Simulation summary

the gas-phase dissociation CoCp(CO)(NMe3)⁺ → CoCp(CO) + NMe3⁺ was studied in ωB97M-V//ωB97X-D3(BJ) (remark: not checked against measurements), where its dissociation energy at 0 K equals 2.72 eV.
Within optB88-vdW//rev-vdW-DF2, the reaction H2* → 2 H* on Ru(10-15) precovered with 1.2 cymene per nm² (1.69 nm² cell, cymene: p-cymene) (remark: the same calculation in rev-vdW-DF2 missed its lab check on clean surfaces' barriers; the clean surface's value is doubtful; the clean surface's cell may differ in width) is found to have a transition-state destabilisation relative to the clean surface, both energies referenced to the gas (positive = less stable) of -0.22 eV.
gaseous Rh(NMe2)2 (name: bis(dimethylamido)rhodium) was studied in binary-encounter-Bethe (BEB) theory on G0W0 levels//ωB97X-D3(BJ) (remark: not checked against measurements), where its total ionization cross section at an incident electron energy of 50 eV equals 24.7 Å², its total ionization cross section at an incident electron energy of 70 eV equals 25.8 Å², its total ionization cross section at an incident electron energy of 100 eV equals 25.0 Å², its total ionization cross section at an incident electron energy of 200 eV equals 19.9 Å², its total ionization cross section at an incident electron energy of 500 eV equals 11.7 Å² and its total ionization cross section at an incident electron energy of 1000 eV equals 7.12 Å².
Within rev-vdW-DF2, the band of the Si-O stretch of OH bonded to Si (the 3rd highest in wavenumber of 3 such; one mode per cell) at the reacting site before the step O-H* + O-SiMe2(NMe2)* → (O)2SiMe2* + HNMe2 (earlier: SiMe2(NMe2)2 binds at O-H and loses NMe2 as HNMe2) on amorphous SiO₂ surface model (OH coverage = 4.1 nm⁻²) (cell area 1.5 nm²) (remark: such values missed their lab check in r2SCAN+rVV10; one small patch, and a learned potential made the glass) is found to have a wave number (harmonic) of 904 1/cm.
Within hybrid DFT (HSE06), a defect pair of substitutional arsenic and a vacancy (As_Ge–Vac_Ge) in diamond-cubic Ge (at the measured lattice, charge 0, spin 1/2, about Cs symmetry, nucleus: Ge with 4 Ge at 2.44 to 2.48 Å, 2.48 Å from the atom with the most spin, mean of 2 alike) (remark: probably depends on the cell's size; sensitive to the k-mesh; rough, as it's sensitive to the k-mesh; the isotropic part lacks core polarization) is found to have an isotropic component of the germanium-73 hyperfine tensor of -6.43 MHz and an anisotropic ⁷³Ge hyperfine coupling constant b (A∥ = a + 2b) of -2.45 MHz.
Within HISS, Mg on Si's site next to a vacancy of Si in 4H-SiC [P63mc] (on the quasi-cubic site of Si and the quasi-cubic site of Si, net spin 1 μB at charge +1 and 0 μB at charge 0) (remark: the spin is unsure; may be a broken-symmetry spin state; the same atoms are lower as another defect; from an extrapolated curve; such barriers missed their lab check, and real ones can be far lower) is found to have a ΔEb for hole capture, q = 0 (classical, from potential energy curves along the configuration coordinate) of 0.01 eV.
the gas-phase dissociation Ti(OMe)4(AsH3)⁻ (in loosely held pieces) → Ti(OMe)3(AsH3) + OCH3⁻ was studied in ωB97M-V//ωB97X-D3(BJ) (remark: not checked against measurements), where its dissociation energy at 0 K equals 3.12 eV.
Be on C's site next to Si on C's site in C [Fd-3m] (in its lowest form at each charge) was studied in DD-r2SCAN, where its Ω_rel for q = -1 with EF at the valence-band maximum equals 11.4 Å³, its Ω_rel for q = -1 with EF at the conduction-band minimum equals 10.5 Å³, its sensitivity of the defect formation energy to biaxial tensile strain in the (001) plane, charge state -1, electron chemical potential at the VBM equals -594 meV/%, its strain derivative of the defect formation energy for uniaxial stress along [110] (tensile strain positive), charge state -1, EF at the VBM, minimum over defect orientations equals -363 meV/% and its upper limit over orientations of the formation energy vs. tensile strain slope, uniaxial stress along [110], charge -1, Fermi energy at the valence band edge equals -225 meV/%.
Within transition-state theory with Eckart tunneling on PW6B95-D3(BJ)//ωB97X-D3(BJ), the gas-phase ligand exchange Ru(Me-amd)2(CO)2 + BCl3 → Ru(Me-amd)Cl(CO)2 + BCl2N(C(CH3)(NCH3))(CH3) (Me-amd: N,N'-dimethylacetamidinate) (remark: not checked against measurements; overstated, as the saddle lies below the reactants) is found to have a log10 k_HPL at 100 °C (k in cm³/molecule/s) of -13.5, a log10 k_HPL at 200 °C (k in cm³/molecule/s) of -14.1, a log10 k_HPL at 300 °C (k in cm³/molecule/s) of -14.4 and a log10 k_HPL at 400 °C (k in cm³/molecule/s) of -14.6.
Within HSE06 ΔSCF on r2SCAN geometries, an O atom (neighbours Ga at 1.84 Å (which has 4 O), Ga at 1.87 Å (3 O), Zn at 1.95 Å (4 O); 2.62 Å from the defect) at an O vacancy holding two H (charge 0; as two H on metals; the missing O was bonded to 2 Ga and 1 Zn; nearest metals Ga at 1.7 Å, Ga at 1.9 Å, Zn at 2.0 Å, Zn at 3.0 Å and Ga at 3.1 Å) in a-Ga-Zn-O (cation ratio Ga:Zn = 2:1) (remark: not checked against measurements; a learned potential made the glass) is found to have an O 1s chemical shift in binding energy, referenced to the average of all O sites in the defect-free film of -0.08 eV.
Within transition-state theory on rev-vdW-DF2//r2SCAN+rVV10, the reaction SiH3(NiPr2) → SiH3* + NiPr2* (dissociative adsorption) on (2×1)-O/W(110) with 1/2 ML of O at 3-fold sites (1.13 nm² surface cell) (remark: r2SCAN+rVV10 missed its lab check on barriers; a barrierless path may exist) is found to have a log k (base 10, s⁻¹) referenced to the adsorbed state, T = 100 °C of -8.3, a log k (base 10, s⁻¹) referenced to the adsorbed state, T = 200 °C of -3.8, a log k (base 10, s⁻¹) referenced to the adsorbed state, T = 300 °C of -0.9 and a log k (base 10, s⁻¹) referenced to the adsorbed state, T = 400 °C of 1.2.
Ga at the Σ5 (310)[001] symmetric tilt grain boundary in fcc Al (one solute atom per 1.01 nm²) was studied in DFT (r2SCAN) (remark: only its sign was checked against measurements), where its Rice-Wang change in work of separation per solute atom, solute left in its as-cleaved position (negative if embrittling) equals -0.29 eV and its change in work of separation per unit area (solute left in its as-cleaved position) equals -0.05 J/m^2.
wurtzite Al0.67Sc0.33N with Mg on 2.08% of the cation sites and Si on 2.08% of the cation sites (stress-free, one quasi-random Al30Sc16SiMgN48 cell) was studied in r2SCAN+rVV10, where its average effective coordination number of Si equals 4.0, its d_mean(Si), bond length equals 1.792 Å, its average effective coordination number of N equals 3.8 and its d_mean(N), bond length equals 1.943 Å.
Within DFT (r2SCAN), an O atom (bonded to 3 In and 1 Zn; 2.78 Å from the defect) at an O vacancy with one H 2.2 Å away (charge -1; as H on metal; the missing O was bonded to 3 In and 1 Ga; the metals nearest to the vacant site are Ga at 1.6 Å, In at 2.2 Å, In at 2.5 Å, In at 2.5 Å and Ga at 3.4 Å) in amorphous In-Ga-Zn-O (In:Ga:Zn = 2:1:2) (remark: such values missed their lab check; a learned potential made the glass; it may ionize in a larger cell; metals trap two of the electrons, and in HSE06 such forms are almost never as stable as charge +1) is found to have a C_Q (e²qQ/h) of ¹⁷O of -2.14 MHz and a ηQ of 0.30.
Within r2SCAN+rVV10, the etch step CCl4(g) → CCl3 (near the surface, with no covalent bond to it) + Cl (on 1 Sn), where the CCl3 is held as a cation (CCl4 breaking its C-Cl bond) on pristine (110) facet of rutile-phase SnO₂ (1.29 nm² surface cell) (remark: sensitive to the slab's thickness; the product is barely a minimum) is found to have a change in surface-normal dipole per cell with products adsorbed vs. the pre-reaction surface (outward positive) of 1.36 e Å.
The band of the Al-C stretch of CH3 bonded to Al (mixed with the rock of CH3 bonded to Al; one mode per cell) at the reacting site after the step AlMe2(OiPr) → AlMe(OiPr)* + Me* on adsorbate-free Mo(110) (cell area 1.1 nm²) was studied in r2SCAN+rVV10 (remark: such values missed their lab check in r2SCAN+rVV10; the product may have lower forms), where its wave number (harmonic) equals 642 1/cm.
Within rev-vdW-DF2//r2SCAN+rVV10, the etch step (*Sb)2(*SbH)GaCl → the surface without it + GaCl(g) (GaCl leaving; once the site has reacted with 1 HCl) on pristine GaSb(110) surface (1.58 nm² surface cell) (remark: not checked against measurements; it's only for a move to another site) is found to have a reaction energy with the adsorbed products as the final state of 0.70 eV.
Within RPBE, Zn diffusion along the Si-terminated 3C-SiC(111)/Cu(111) coincidence interface (13:9 supercell match, relative rotation 13.9°, with the strain (-1.4% and -1.4%) applied to SiC) (remark: the same calculation in r2SCAN missed its lab check; an idealized interface) is found to have a migration energy of the Zn–vacancy pair on Cu sites along [1̄01] of 0.57 eV and a migration energy of the Zn–vacancy pair on Cu sites along [12̄1] of 0.57 eV.
Within B3LYP-D4/C-PCM, the first intermediate in the aqueous oxidation of the Ga-Sb bond of Ga(OH)₂(H₂O)-SbH₂ (a cluster model of GaSb) by Br₂ (3 further explicit waters, etchant at 1 mol/L, multistep oxidation; at this point: with the bond whole and no new group other than water on the metal after the oxidant has split) is found to have a d(Ga–Sb) for the bond to the leaving group of 2.766 Å.
Nitrogen incorporated on the oxygen sublattice (N_O) in zircon-type ZrSiO₄ was studied in G0W0 from r2SCAN + r2SCAN relaxation energies (remark: an unsure finite-size correction; the carriers may be the host's own; a charge may not be stable; the host's gap may be too narrow; not converged with the cell's size; not checked against measurements), where its transition level (5+/4+) above Ev equals 0.49 eV.
An ordered monolayer of the thiol C18H38S (R-SH → RS* + H*, R = octadecyl, H* on a surface anion) on bare tetragonal SrTiO3(001), SrO-ended (surface density 3.3 molecules per nm², 1 in each cell) was studied in optB88-vdW on rev-vdW-DF2 geometries (remark: this kind of calculation missed its lab check; such changes were mostly too negative), where its WF shift vs. uncoated substrate (flat-band vacuum-level step) equals 2.44 eV.
substrate-free 1L-GaTe with one adsorbed Al atom was studied in r2SCAN+rVV10 (remark: the same atoms are lower as another defect; such values missed their lab check), where its donor level (+/0) above Ev equals 1.33 eV, its donor level (+/0) below Ec equals 0.52 eV and its (+1/0) charge transition level relative to the vacuum level equals -4.21 eV.
Within HSE06 at r2SCAN's lattice, Ti on Hf's site next to interstitial H in monoclinic HfO2 [P21/c] (charge 0, C1 symmetry) is found to have a hydrogen–oxygen bond distance in the defect center of 0.982 Å and a H···O distance from the defect H atom to the nearest acceptor it points toward of 1.802 Å.
A Cl atom (bonded to Ta of the surface; accepting an H bond from O) of reacted HCl (split into Cl (on Ta) and H (on O)) on amorphous Ta2O5 with 4.7 OH per nm² (coverage 0.79 per nm²) was studied in PBEsol ΔSCF on r2SCAN+rVV10 geometries (remark: not checked against measurements; one small patch, and a learned potential made the glass; the surface is metastable, as it has a lower form; other products may be lower), where its chemical shift ΔEb of the chlorine 2p3/2 binding energy relative to chlorine bonded to hydrogen in HCl vapour equals -4.47 eV.
the first transition state in the aqueous cleavage of the Si-C bond of Si(OH)2F-CH2SiH3 (a cluster model of SiC or SiCO) by H3PO4 (3 further explicit waters, etchant at 1 mol/L, associative path; at this point: Si-O forms) was studied in ωB97M-V/SMD//B3LYP-D4, where its Si-C Wiberg bond order (bond to the leaving group) equals 0.77, its IAO partial charge of the central Si equals 1.85 e, its IAO atomic charge on the departing C atom equals -1.13 e and its WBI of the forming Si–O bond equals 0.24.
A fluorine interstitial (Fᵢ) in orthorhombic IrSi [Pnma, #62] (lowest-energy F defect, F replaces Si by kick-out, CN = 1 Si + 1 Ir, off-lattice displacement of host Si) was studied in DFT (r2SCAN), where its nearest F–Si separation equals 1.68 Å, its nearest F–Ir separation equals 2.15 Å and its F–vacancy distance (vacancy on the nearest ideal Si site) equals 0.65 Å.
Within HISS, a defect pair of carbon incorporated on the oxygen sublattice and a hydrogen interstitial (C_O–Hᵢ) in cubic In₂O₃ (spin magnetic moments of 1 and 0 μB in charge states 0 and -1, respectively) (remark: one charge is never the lowest (negative U); the carrier changes its orbital on the way; the host also self-traps holes; from an extrapolated curve; such barriers missed their lab check, and real ones can be far lower) is found to have a ΔEb for hole capture, q = -1 (classical, from potential energy curves along the configuration coordinate) of 1.59 eV.
Within HSE06 on r2SCAN geometries, an O atom (bonded to 1 In and 2 Ga at 1.83 to 2.13 Å) in a-In-Ga-O (cation ratio In:Ga = 1:5) (quenched structure 5, no defects) (remark: such values missed their lab check; a learned potential made the glass) is found to have a C_Q (e²qQ/h) of ¹⁷O of 5.29 MHz.
the gas-phase ion-pair formation e⁻ + PdCp(allyl) → PdCp⁺ + allyl⁻ + e⁻ was studied in CCSD(T)//ωB97X-D3(BJ) (remark: not checked against measurements), where its thermochemical threshold Eth(0 K) equals 9.77 eV.
Within r2SCAN ΔSCF on r2SCAN+rVV10 geometries, a Cl atom (bonded to Si, and to Mg of the surface; Cl-Si 2.29 Å, Cl-surface Mg 2.49 Å; one of 2 alike) of intact adsorbed SiHCl3 on pristine MgO(100) (surface coverage 0.71 nm⁻²) (remark: not checked against measurements; a bond of the surface opens) is found to have a chemical shift ΔEb of the chlorine 2p3/2 binding energy relative to chlorine bonded to silicon in SiHCl₃ vapour of -3.41 eV, an initial-state contribution to the Cl 2p3/2 core-level shift relative to Cl bonded to Si in gas-phase SiHCl₃ of -2.21 eV and a final-state contribution to the Cl 2p3/2 core-level shift relative to Cl bonded to Si in gas-phase SiHCl₃ of -1.20 eV.
Ag(100) slab, initially bare, with F surface coverage of 24.1 atoms per square nanometre (1.33 nm² surface cell) was studied in RPBE//r2SCAN+rVV10 (remark: a rebuilt layer, which a real surface needn't reach; r2SCAN+rVV10 missed its lab check on level shifts), where its Φ equals 5.07 eV and its Δφ vs. the unmodified surface equals 1.02 eV.
Within DFT (r2SCAN), a defect pair of beryllium incorporated on the gallium sublattice and sulfur incorporated on the nitrogen sublattice (Be_Ga–S_N) in hexagonal GaN (charge 0, atom: Ga with 3 N at 1.91 to 1.92 Å and 1 S at 2.24 Å, 2.2 Å from the defect) is found to have a Ga Bader charge q (ground state) of 1.54 e and a defect-induced change in the Bader charge on gallium of -0.07 e.